First-principles data

compound	space group	case	method	remark	result
N2 interstitial in amorphous In-Zn oxide with a cation ratio of In:Zn = 1:1	-	at a site beside a void where it rests at charge 0 as an N2 molecule, with N bonded to Zn at 2.22 Å, and N bonded to no metal, Fermi level at the conduction band minimum, against N2 gas	DFT (r2SCAN)	a learned potential made the glass; not checked against measurements; without dispersion; one site in one model	energy required to form the defect in charge state 0 1.32 eV
gaseous AlMe2(OiPr)	-	name: isopropoxodimethylaluminium (DMAI)	ωB97X-D3(BJ)	-	zero-point energy correction 4.636 eV
amorphous In-Ga-Zn-O (In:Ga:Zn = 1:2:1)	-	In atom (with a share of the trapped electrons; neighbours O at 2.22, 2.23 and 2.45 Å; nearest metal Ga at 2.95 Å; 2.9 Å from the defect) at interstitial H (charge -1; as a hydroxyl; nearest metals Ga at 2.3 Å, In at 2.5 Å, Ga at 2.6 Å, In at 2.8 Å and Ga at 2.9 Å)	HSE06 ΔSCF on r2SCAN geometries	not checked against measurements; a learned potential made the glass; it may ionize in a larger cell; metals trap two of the electrons, and in HSE06 such forms are almost never as stable as charge +1; includes a lasting rearrangement of the glass; without the cell's charged background, about 0.2 eV higher per unit of positive charge	In 3d core-level shift (CLS) from the mean In binding energy in the pristine film -1.04 eV
Co	P6_3/mmc	-	DFT (r2SCAN)	-	lattice constant a 2.469 Å; cell length c 4.014 Å
the gas-phase ion-pair formation e⁻ + SnMe2(iPr) → SnMe2⁻ + iPr⁺ + e⁻	-	-	PBE0-D3(BJ)//ωB97X-D3(BJ)	not checked against measurements	thermochemical threshold Eth(0 K) 7.91 eV
HfCp2Cl2 adsorbed on α-cristobalite SiO2(101) with 2.4 OSiMe3 and 2.4 OH per nm²	-	coverage 0.61 per nm², intact	r2SCAN+rVV10	distant slab atoms move, so it may depend on the cell's size; one of several forms of this termination	Bader charge on the adsorbate (net, positive for electron loss) 0.03 e; vacuum level shift upon adsorption -0.35 eV
OH-terminated amorphous Ta2O5 (4.7 OH nm⁻²)	-	reaction MoF6 → MoF5* + F* (with one of the surface's O pulled off it and onto the Mo in the product's settled form), 1.27 nm² cell, gas at 10 Pa	transition-state theory on rev-vdW-DF2//r2SCAN+rVV10	this method missed its lab check on sticking probabilities; includes a surface proton's move; one patch of a glass that a learned potential made; the product can fall back, so it assumes a further step that takes 1 s; the slab has a lower form; with estimated vibrations	log10 of the site-normalised net rate (s⁻¹) at 150 °C, parallel reactions not considered 2.7; log10 of the site-normalised net rate (s⁻¹) at 250 °C, parallel reactions not considered 0.4; log10 of the site-normalised net rate (s⁻¹) at 350 °C, parallel reactions not considered -1.9; log10 of the site-normalised net rate (s⁻¹) at 450 °C, parallel reactions not considered -3.5
ZnEt2 adsorbed on bare bixbyite In2O3(111)	-	coverage 0.56 per nm², reacted: split into ZnC2H5 (on O) and C2H5 (on O), 1 Zn-C bond opened	RPBE-D3//r2SCAN+rVV10	not checked against measurements; electrons probably enter the slab's conduction band, so it's sensitive to the cell and method; other products may be lower	energy change on reactive adsorption of the gas-phase molecule (negative if exothermic) -2.40 eV
solid In(iPr-guan)3	-	molecular crystal, space group P-1, 2 formula units per primitive cell	r2SCAN-D4//rev-vdW-DF2	the same calculation in rev-vdW-DF2 missed its lab check on differences between like compounds	static energy of sublimation ΔE_sub, phonons and molecular vibrations excluded 133.3 kJ/mol; ΔH_subl at T = 298 K 129.6 kJ/mol; D4 contribution to ΔE_sub (static) 100.1 kJ/mol
isolated neutral O–Sr atom pair	-	lowest electronic state found, relative to the separate atoms	scalar-relativistic Hartree-Fock	not checked against measurements	pair interaction energy at an interatomic distance of 0.15 Å 10083.0 eV; pair interaction energy at an interatomic distance of 0.2 Å 5891.7 eV; pair interaction energy at an interatomic distance of 0.25 Å 3787.2 eV; pair interaction energy at an interatomic distance of 0.3 Å 2502.1 eV; pair interaction energy at an interatomic distance of 0.35 Å 1706.9 eV; pair interaction energy at an interatomic distance of 0.4 Å 1202.3 eV
gas-phase dissociative ionization e⁻ + 2-C5F8 → C2F5 + CF3CC⁺ (rearranged) + 2 e⁻	-	parent molecule: octafluoro-2-pentyne	PBE0-D3(BJ)//ωB97X-D3(BJ)	-	thermochemical threshold Eth(0 K) 15.13 eV
reaction RhH2F(g) + e⁻ → RhH2(g) + F⁻(g)	-	-	CCSD(T)//ωB97X-D3(BJ)	not checked against measurements; a species has a lower, rearranged form	thermochemical threshold Eth(0 K) 0.34 eV
amorphous Si3N4 surface with 4.3 NH2 nm⁻² and 4.3 NH nm⁻²	-	reaction [C4H10O3Si]H* + MoO2Cl2 → [C4H10O3Si]MoO2Cl* + HCl at a full inhibitor layer of butyltrihydroxysilane (bound by Si(nBu)(OH)3 + NH2* → SiC4H11O3* + NH3; 3.4 per nm²), 1.16 nm² cell, gas at 10 Pa	transition-state theory on HSE06-D3(BJ)//r2SCAN+rVV10	not checked against measurements; an unconfirmed saddle; its edge-sharing tetrahedra may be unusually reactive; one patch of a glass that a learned potential made; the slab has a lower form; with estimated vibrations	Arrhenius activation energy of the reaction from the adsorbed state at 400 °C 0.67 eV; base-10 logarithm of the unimolecular rate constant from the adsorbed state in s⁻¹ at 400 °C 8.2; log10 of the reaction probability per impingement at T = 400 °C -5.5
gas-phase dissociative ionization e⁻ + SnMe2I → SnMeI + CH3⁺ + 2 e⁻	-	-	B2GP-PLYP-D3(BJ)//ωB97X-D3(BJ)	not checked against measurements	thermochemical threshold Eth(0 K) 11.08 eV
amorphous InGaZnO4	-	O atom (bonded to 1 Ga and 3 Zn; 3.55 Å from the defect) at an O vacancy (charge +2; the missing O was bonded to 1 In, 1 Ga and 2 Zn; nearest metals Ga at 2.0 Å, Zn at 2.1 Å, Zn at 2.2 Å, In at 2.4 Å and Ga at 3.5 Å)	DFT (r2SCAN)	such values missed their lab check; a learned potential made the glass	¹⁷O QCC (C_Q) -2.54 MHz; asymmetry parameter η of the electric field gradient tensor 0.62
HfZrO4	Cmmm	W on Hf's site	DFT (r2SCAN)	this charge state isn't settled	Bader charge of the W atom in charge state -2 1.96 e
aqueous C6H6NO2⁺	-	singlet, protonated at carboxyl O and ring N; ligand, in any protonation state: picolinate	ωB97M-V/SMD//B3LYP-D4 with no outer waters	-	IAO-derived charge q on the most negatively charged ligating atom -0.56 e; intrinsic atomic orbital (IAO) charge of the most positive hydrogen 0.447 e
Si dangling bond backed by two C and one N near the nitrided SiO2/4H-SiC(11-20) interface	-	0.6 Å into the 4H-SiC from interface 1, total charge 0, reaction: Si• + H2O → Si-OH + H	r2SCAN + transition-state theory with a kT/h prefactor	one path at one site in one model; an end point may not be fully relaxed; more than one step, with one saddle converged; the path dips below its end; not checked against measurements	log10(k_rev/s⁻¹) with zero-point energy correction at 125 °C 1.7; log10(k_rev/s⁻¹) with zero-point energy correction at 400 °C 6.5
polar orthorhombic (Pca21) HfO2 with Bi on 12.5% of the cation sites and compensating vacancies on 3.12% of the O sites	-	stress-free, one quasi-random Hf28Bi4O62 cell, single domain, axis 1 the long one and 3 along the polarization as counted from fluorite	DFT-LDA	not checked against measurements	stiffness tensor element c44 82 GPa; stiffness tensor element c55 43 GPa; stiffness tensor element c66 107 GPa
Si3 Ti5	P6_3/mcm	vacancy-mediated tantalum diffusion, on Ti's site, paired with a vacancy of Ti	RPBE on r2SCAN geometries	the same calculation in r2SCAN missed its lab check	diffusion activation energy at constant vacancy concentration 2.85 eV
a-C:H with a hydrogen content of 36 at.% (simulation cell C96H54)	-	one HCl molecule, at one cell's lowest site, centred 2.36 Å from the nearest atom of the undisturbed glass, closest contact H to H 2.07 Å	PBE0-D3(BJ) on r2SCAN+rVV10 geometries	not checked against measurements; the glass is a bond-switching model; for the intact gas, which may also react with the glass	solution energy E_sol (gas-phase reference, negative = bound) 0.17 eV
gaseous C4H14N2Si2 (SMILES CN(C)N1[SiH2]CC[SiH2]1)	-	from the crystal with space group P21/c, 4 formula units per primitive cell	rev-vdW-DF2	-	μ 0.59 D; lowest harmonic frequency ω_min 45 cm^-1; mean Si-N bond length 1.750 Å; mean Si-C bond length 1.890 Å
Ge	Fd-3m	Bi on Ge's site at the extrinsic stacking fault on (111), charge 0, with its carrier, as in a heavily doped crystal, relative to its site in the bulk	r2SCAN (VASP)	not checked against measurements	segregation energy in a cubic-stacked layer 1.2 Å from the fault centre -0.022 eV; site energy ΔE in a hexagonal (ABA) stacking environment, 2.0 Å from the central plane of the planar defect -0.065 eV; site energy ΔE in a hexagonal (ABA) stacking environment, 4.5 Å from the central plane of the planar defect -0.075 eV; segregation energy in a cubic-stacked layer 5.3 Å from the fault centre -0.049 eV; segregation energy in a cubic-stacked layer 8.6 Å from the fault centre 0.003 eV
hydrolytic breaking of the Si-Si bond by aqueous acid (H3O⁺) in silicon modeled as the cluster Si(SiH3)F2-SiH3	-	3 further explicit waters, etchant at 1 mol/L, direct path with no adduct	ωB97M-V/C-PCM//B3LYP-D4	this method missed its lab check; probably too high, as the hydronium must stay beside the bond	Gibbs free energy barrier at 25 °C (largest rise from the reactants or any preceding minimum) 174.9 kJ/mol; decadic logarithm of the Eyring–Polanyi rate per bond in s⁻¹ at 25 °C with etchant at 1 mol dm⁻³ -17.9
loss of one H atom from adsorbed CH2CHCHCH2O to the Ru(10-15) surface, leaving CH2CHCCH2O* and H*	-	-	harmonic transition-state theory on rev-vdW-DF2	this method missed its lab check on barriers	log10 of the rate constant of the forward reaction in s⁻¹ at 200 °C 7.9; log10 of the rate constant of the forward reaction in s⁻¹ at 300 °C 8.7; log10 of the rate constant of the forward reaction in s⁻¹ at 400 °C 9.3; lg(k_rev/s⁻¹) at 300 °C, site-normalised, unit coverages 7.6
the gas-phase dissociation Se(SH)2 → Se(SH) + SH	-	-	r2SCAN-D4//ωB97X-D3(BJ)	not checked against measurements	dissociation energy at 0 K 2.11 eV
the gas-phase dissociative ionization e⁻ + MoF5(OH) → MoF5 + OH⁺ + 2 e⁻	-	-	B2GP-PLYP-D3(BJ)//ωB97X-D3(BJ)	not checked against measurements	thermochemical threshold Eth(0 K) 15.87 eV
bare W(110)	-	reaction [C4H3N]H* + Hf(NMe2)4 → [C4H3N]Hf(NMe2)3* + HNMe2 (Hf(NMe2)4 = tetrakis(dimethylamido)hafnium) at a full inhibitor layer of pyrrole (bound by pyrrole → C4H4N* + ½ H2; 4.7 per nm²), 1.48 nm² cell	r2SCAN+rVV10	an unconfirmed saddle	q_Bader of the reacting H atom at the transition state 0.48 e; q_Bader of the reacting Hf atom at the transition state 2.40 e
gas-phase dissociative ionization e⁻ + Ru(MeCp)H → RuH + MeCp⁺ + 2 e⁻	-	-	r2SCAN-D4//ωB97X-D3(BJ)	not checked against measurements; a ground state's spin is unsure	thermochemical threshold Eth(0 K) 11.50 eV
Si dangling bond (backed by two O and one Ge) with added H near the interface of SiO2 on Ge(001)	-	1.1 Å into the amorphous SiO2 from interface 2	DFT (r2SCAN)	one site in one model; a lower structure may be missing; the same calculation in HSE06 missed its lab check	H binding energy with respect to the isolated atom, Fermi energy at the valence-band edge of Ge (positive if binding is favourable) 2.77 eV; H detachment energy to a free atom (electron chemical potential at Ge midgap, positive if bound) 2.90 eV; binding energy relative to an isolated H atom with the Fermi level at the Ge conduction band minimum (positive = bound) 3.04 eV
rutile TiO2 with 2 Sr for Ti and 2 O vacancies in 8 formula units	-	lowest arrangement found, stress-free, space group P1, the ideal rutile cell's axes a ≤ b, single domain at 0 K and fixed strain	DFT-LDA	the same calculation in r2SCAN+rVV10 missed its lab check; the rutile cell is probably only metastable; the rutile cell is partly reconstructed; functionals give different forms of the rutile cell; undoped rutile TiO2 comes out much too soft	dielectric constant along c between fields of ±1 MV/cm 23.1; change in c-axis polarization on applying 1 MV/cm along c with the stiffer polarity 1.95 μC/cm2; stored energy per unit volume at 1 MV/cm applied along c in the stiffer sense 0.97 J/cm³; P_ind (1 MV/cm, c axis, softer polarity) 1.97 μC/cm2; stored energy density at 1 MV/cm along c (softer field polarity) 0.98 J/cm³
MoCl4(g) + 2 SiH4(g) → Mo(s) + 2 SiCl2(g) + 4 H2(g)	-	-	rev-vdW-DF2	this method missed its lab check, putting depositions too far uphill	ZPE-uncorrected reaction energy (electronic energies only) 0.07 eV; free energy change of the reaction at 200 °C, 1 bar of each gas -1.86 eV; free energy change of the reaction at 300 °C, 1 bar of each gas -2.22 eV; free energy change of the reaction at 400 °C, 1 bar of each gas -2.59 eV